Simulation summary

monoclinic RhAlBr6 in C2 was studied in vdW-DF3-opt2, where its calculated band-gap energy equals 1.59 eV.
Within HISS, hexagonal Ca3SeC3 in P-6m2 is found to have a calculated band-gap energy of 2.25 eV.
Within HISS, tetragonal Ba2LaNbO6 in I4/m is found to have a calculated band-gap energy of 5.31 eV.
Within WC, WMoSi2C4 in P3m1 (+2% uniaxial strain along [0001]) is found to have a calculated band-gap energy of 0.00 eV.
MgSe in R3m (-0.8% uniaxial strain along [1-100]) was studied in HSE12, where its calculated band-gap energy equals 3.99 eV. Experiment gives unstrained MgSe (zinc blende, F-43m) a band gap of 4.05 eV (300 K).
rhombohedral GaAlB3N5 in R3m (+1.5% (0001) biaxial strain) was studied in DFT-LDA, where its calculated band-gap energy equals 2.71 eV.
trigonal CdIr2Sn2 in P-3m1 (+1% (0001) biaxial strain) was studied in HISS, where its calculated band-gap energy equals 0.00 eV.
CsKSe in P42/mmc (on the lattice of CsKS) was studied in DFT (r2SCAN), where its calculated band-gap energy equals 2.01 eV.